triclinic GeO8Si2Sn (P1) by PBEsol+D3 => GeSiO4–SnSiO4 mixing energy (C2 endmembers as reference) -1.896 meV per atom